Computed values

Compound, Space group, Case, Method, Remark, Result
HfTiSi2, P21/m, -, optB86b-vdW, -, electronic density of states near the Fermi level (within about 0.2 eV) 0.281 states/eV per atom
Rb2S3, Cmc21, "(100) facet, 11.0 Å thin film", PBE+D3(BJ), doubtful: it includes the strain energy of another functional's geometry, surface formation energy 0.4 J m-2